Pt in Fm-3m, In on Pt's site at the 1/2⟨110⟩ 60° dislocation, Burgers vector 1/2⟨110⟩, line along ⟨110⟩, glide plane (111), one defect per 8.3 Å of line; PBEsol; In nearest-neighbour distance in bulk 2.77 Å; q_Löwdin(In), bulk -0.66 e